First-principles data

We ran PBEsol on HSE06 geometries on the Oᵢ-Fᵢ associate in Si (charge 0, spin 1/2, about Cs symmetry, nucleus: Si with 4 Si at 2.33 to 2.36 Å, 5.45 Å from the atom with the most spin) (remark: this charge is never the stable one) and found that its Voronoi spin population of the atom is 0.007 electrons.